With HSE06 ΔSCF on r²SCAN+rVV10 geometries, we obtain for a surface Hf atom (bonded to 6 O, and to Cl of the adsorbate; 1.5 Å below the adsorbate-free surface's top heavy atom; one of 2 alike) beside intact adsorbed Si2Cl6 on monoclinic HfO2(-111) hydroxylated to 2.3 bridged and 2.3 terminal OH groups/nm² (adsorbed at an areal density of 0.76/nm²) (remark: its lab check passed, but had no case like this; partly dissociated, with a bond stretched by over 18%; at best metastable, as a reacted form is lower; less sure for a transition metal in a compound) a core-level Hf 4f7/2 binding-energy shift (relative to the substrate's own line) of 0.25 eV.